Trimethylindium adsorbed on amorphous HfO2 with 6.7 OH per nm² (1.19 nm² cell) was studied in transition-state theory on ωB97M-V//r2SCAN+rVV10 (remark: not checked against measurements; one patch of a glass that a learned potential made), where its Arrhenius E_des for intact molecular desorption at 250 °C equals 1.15 eV, its base-10 logarithm of the rate constant for desorption of the intact molecule in s⁻¹ at 150 °C equals 4.5, its base-10 logarithm of the rate constant for desorption of the intact molecule in s⁻¹ at 250 °C equals 7.2, its base-10 logarithm of the rate constant for desorption of the intact molecule in s⁻¹ at 350 °C equals 8.9 and its base-10 logarithm of the rate constant for desorption of the intact molecule in s⁻¹ at 450 °C equals 10.2.
Within transition-state theory on r2SCAN+rVV10, HfCl4 adsorbed on clean Cu(110) (A = 1.08 nm² per cell) is found to have an Arrhenius E_des for intact molecular desorption at 250 °C of 2.46 eV, a log10 of the pre-exponential for desorption of the adsorbed molecule without reaction, in s⁻¹, at 250 °C of 17.4, a base-10 logarithm of the rate constant for desorption of the intact molecule in s⁻¹ at 150 °C of -12.0, a base-10 logarithm of the rate constant for desorption of the intact molecule in s⁻¹ at 250 °C of -6.3, a base-10 logarithm of the rate constant for desorption of the intact molecule in s⁻¹ at 350 °C of -2.5 and a base-10 logarithm of the rate constant for desorption of the intact molecule in s⁻¹ at 450 °C of 0.2.
Trimethylaluminium adsorbed on a full inhibitor layer of aniline (bound by aniline → C6H6N* + ½ H2; 1.9 per nm²) on clean Ru(0001) (A = 1.57 nm² per cell) was studied in transition-state theory on rev-vdW-DF2//r2SCAN+rVV10 (remark: not checked against measurements; with estimated vibrations), where its Arrhenius E_des for intact molecular desorption at 250 °C equals 1.34 eV, its base-10 logarithm of the rate constant for desorption of the intact molecule in s⁻¹ at 150 °C equals 2.5, its base-10 logarithm of the rate constant for desorption of the intact molecule in s⁻¹ at 250 °C equals 5.6 and its base-10 logarithm of the rate constant for desorption of the intact molecule in s⁻¹ at 350 °C equals 7.7.
(diethylamino)trimethylsilane adsorbed on amorphous SiO2 with 4.1 OH per nm² (1.45 nm² cell) was studied in transition-state theory on r2SCAN+rVV10 (remark: not checked against measurements; one patch of a glass that a learned potential made; the slab has a lower form), where its Arrhenius E_des for intact molecular desorption at 250 °C equals 0.98 eV, its log10 of the pre-exponential for desorption of the adsorbed molecule without reaction, in s⁻¹, at 250 °C equals 18.8, its base-10 logarithm of the rate constant for desorption of the intact molecule in s⁻¹ at 150 °C equals 7.2, its base-10 logarithm of the rate constant for desorption of the intact molecule in s⁻¹ at 250 °C equals 9.4, its base-10 logarithm of the rate constant for desorption of the intact molecule in s⁻¹ at 350 °C equals 10.9 and its base-10 logarithm of the rate constant for desorption of the intact molecule in s⁻¹ at 450 °C equals 12.0.
Butanal adsorbed on hydroxylated (-111) surface of monoclinic ZrO2, with 4.5 bridging OH groups per nm² (A = 1.33 nm² per cell) was studied in transition-state theory on r2SCAN+rVV10 (remark: not checked against measurements; includes a rearrangement of the surface), where its Arrhenius E_des for intact molecular desorption at 250 °C equals 1.11 eV, its log10 of the pre-exponential for desorption of the adsorbed molecule without reaction, in s⁻¹, at 250 °C equals 18.0, its base-10 logarithm of the rate constant for desorption of the intact molecule in s⁻¹ at 150 °C equals 4.7, its base-10 logarithm of the rate constant for desorption of the intact molecule in s⁻¹ at 250 °C equals 7.3, its base-10 logarithm of the rate constant for desorption of the intact molecule in s⁻¹ at 350 °C equals 9.0 and its base-10 logarithm of the rate constant for desorption of the intact molecule in s⁻¹ at 450 °C equals 10.2.
MoCl5 adsorbed on bare amorphous Al2O3 (1.11 nm² cell) was studied in transition-state theory on HSE06-D3(BJ)//r2SCAN+rVV10 (remark: not checked against measurements; one patch of a glass that a learned potential made; the adsorbed molecule has a nearly broken bond), where its Arrhenius E_des for intact molecular desorption at 250 °C equals 2.90 eV, its base-10 logarithm of the rate constant for desorption of the intact molecule in s⁻¹ at 150 °C equals -16.5, its base-10 logarithm of the rate constant for desorption of the intact molecule in s⁻¹ at 250 °C equals -9.9, its base-10 logarithm of the rate constant for desorption of the intact molecule in s⁻¹ at 350 °C equals -5.4 and its base-10 logarithm of the rate constant for desorption of the intact molecule in s⁻¹ at 450 °C equals -2.2.
Within transition-state theory on rev-vdW-DF2//r2SCAN+rVV10, bis(cyclopentadienyl)dihydridomolybdenum adsorbed on a full inhibitor layer of butanethiol (bound by BuSH → C4H9* + S* + ½ H2; 2.7 per nm²) on clean W(110) (A = 1.48 nm² per cell) (remark: not checked against measurements; with estimated vibrations) is found to have an Arrhenius E_des for intact molecular desorption at 250 °C of 0.53 eV, a base-10 logarithm of the rate constant for desorption of the intact molecule in s⁻¹ at 150 °C of 10.7, a base-10 logarithm of the rate constant for desorption of the intact molecule in s⁻¹ at 250 °C of 12.0 and a base-10 logarithm of the rate constant for desorption of the intact molecule in s⁻¹ at 350 °C of 12.8.
Chlorotrimethylsilane adsorbed on a-Si3N4 surface bearing 4.3 NH2 groups and 4.3 NH groups per nm² (A = 1.16 nm² per cell) was studied in transition-state theory on optB88-vdW//r2SCAN+rVV10 (remark: not checked against measurements; one patch of a glass that a learned potential made; the slab has a lower form), where its Arrhenius E_des for intact molecular desorption at 250 °C equals 0.56 eV, its base-10 logarithm of the rate constant for desorption of the intact molecule in s⁻¹ at 150 °C equals 9.4, its base-10 logarithm of the rate constant for desorption of the intact molecule in s⁻¹ at 250 °C equals 10.7, its base-10 logarithm of the rate constant for desorption of the intact molecule in s⁻¹ at 350 °C equals 11.6 and its base-10 logarithm of the rate constant for desorption of the intact molecule in s⁻¹ at 450 °C equals 12.2.
Within transition-state theory on r2SCAN+rVV10, dicarbonyl(methylcyclopentadienyl)(nitrosyl)molybdenum adsorbed on amorphous TiO2 surface bearing 4.1 OH groups per nm² (A = 1.46 nm² per cell) (remark: not checked against measurements; one patch of a glass that a learned potential made) is found to have an Arrhenius E_des for intact molecular desorption at 250 °C of 0.90 eV, a log10 of the pre-exponential for desorption of the adsorbed molecule without reaction, in s⁻¹, at 250 °C of 18.2, a base-10 logarithm of the rate constant for desorption of the intact molecule in s⁻¹ at 150 °C of 7.4, a base-10 logarithm of the rate constant for desorption of the intact molecule in s⁻¹ at 250 °C of 9.5, a base-10 logarithm of the rate constant for desorption of the intact molecule in s⁻¹ at 350 °C of 10.9 and a base-10 logarithm of the rate constant for desorption of the intact molecule in s⁻¹ at 450 °C of 11.9.
Within transition-state theory on r2SCAN+rVV10, MoO2Cl2 adsorbed on a full inhibitor layer of butyl(dimethylamino)dimethylsilane (bound by SiMe2(nBu)(NMe2) → SiC8H20N* + ½ H2; 2.0 per nm²), less one molecule per cell, on bare Mo(110) (1.54 nm² cell) (remark: not checked against measurements; with estimated vibrations) is found to have an Arrhenius E_des for intact molecular desorption at 400 °C of 4.98 eV, a log10 of the pre-exponential for desorption of the adsorbed molecule without reaction, in s⁻¹, at 400 °C of 18.2, a base-10 logarithm of the rate constant for desorption of the intact molecule in s⁻¹ at 250 °C of -29.9, a base-10 logarithm of the rate constant for desorption of the intact molecule in s⁻¹ at 400 °C of -19.1 and a base-10 logarithm of the rate constant for desorption of the intact molecule in s⁻¹ at 550 °C of -12.4.
Within transition-state theory on optB88-vdW//r2SCAN+rVV10, HfCl4 adsorbed on clean Ir(111) (A = 1.02 nm² per cell) (remark: not checked against measurements) is found to have an Arrhenius E_des for intact molecular desorption at 250 °C of 1.60 eV, a base-10 logarithm of the rate constant for desorption of the intact molecule in s⁻¹ at 150 °C of -1.6, a base-10 logarithm of the rate constant for desorption of the intact molecule in s⁻¹ at 250 °C of 2.1, a base-10 logarithm of the rate constant for desorption of the intact molecule in s⁻¹ at 350 °C of 4.5 and a base-10 logarithm of the rate constant for desorption of the intact molecule in s⁻¹ at 450 °C of 6.3.
Within transition-state theory on optB88-vdW//r2SCAN+rVV10, bis(ethylcyclopentadienyl)ruthenium adsorbed on a full inhibitor layer of (dimethylamino)trimethylsilane (bound by SiMe3(NMe2) + H* → SiC3H9* + C2H7N; 3.4 per nm²) on dimerized Si(100)-(2×1) slab bearing one OH per dimer along one side of the row and one H per dimer along the other (A = 1.18 nm² per cell) (remark: not checked against measurements; crowded by its periodic images; with estimated vibrations) is found to have an Arrhenius E_des for intact molecular desorption at 250 °C of 0.77 eV, a base-10 logarithm of the rate constant for desorption of the intact molecule in s⁻¹ at 150 °C of 9.0, a base-10 logarithm of the rate constant for desorption of the intact molecule in s⁻¹ at 250 °C of 10.8 and a base-10 logarithm of the rate constant for desorption of the intact molecule in s⁻¹ at 350 °C of 12.0.
HfI4 adsorbed on amorphous Ta2O5 surface bearing 4.7 OH groups per nm² (A = 1.27 nm² per cell) was studied in transition-state theory on optB88-vdW//r2SCAN+rVV10 (remark: not checked against measurements; includes a surface proton's move; one patch of a glass that a learned potential made; the slab has a lower form), where its Arrhenius E_des for intact molecular desorption at 250 °C equals 2.36 eV, its base-10 logarithm of the rate constant for desorption of the intact molecule in s⁻¹ at 150 °C equals -10.2, its base-10 logarithm of the rate constant for desorption of the intact molecule in s⁻¹ at 250 °C equals -4.8, its base-10 logarithm of the rate constant for desorption of the intact molecule in s⁻¹ at 350 °C equals -1.2 and its base-10 logarithm of the rate constant for desorption of the intact molecule in s⁻¹ at 450 °C equals 1.4.
Within transition-state theory on r2SCAN+rVV10, MoF6 adsorbed on a full inhibitor layer of butanal (bound by butanal → C4H7O* + ½ H2; 5.6 per nm²), less one molecule per cell, on clean TiN (100) facet (A = 1.78 nm² per cell) (remark: not checked against measurements; with estimated vibrations) is found to have an Arrhenius E_des for intact molecular desorption at 400 °C of 4.10 eV, a log10 of the pre-exponential for desorption of the adsorbed molecule without reaction, in s⁻¹, at 400 °C of 17.8, a base-10 logarithm of the rate constant for desorption of the intact molecule in s⁻¹ at 250 °C of -21.8, a base-10 logarithm of the rate constant for desorption of the intact molecule in s⁻¹ at 400 °C of -13.0 and a base-10 logarithm of the rate constant for desorption of the intact molecule in s⁻¹ at 550 °C of -7.4.
Within transition-state theory on optB88-vdW//r2SCAN+rVV10, HfCl4 adsorbed on Cu2O(100) surface bearing 5.6 bridging OH groups per nm², representing the native oxide of copper (A = 1.43 nm² per cell) (remark: not checked against measurements) is found to have an Arrhenius E_des for intact molecular desorption at 250 °C of 1.44 eV, a base-10 logarithm of the rate constant for desorption of the intact molecule in s⁻¹ at 150 °C of 0.0, a base-10 logarithm of the rate constant for desorption of the intact molecule in s⁻¹ at 250 °C of 3.3, a base-10 logarithm of the rate constant for desorption of the intact molecule in s⁻¹ at 350 °C of 5.5 and a base-10 logarithm of the rate constant for desorption of the intact molecule in s⁻¹ at 450 °C of 7.1.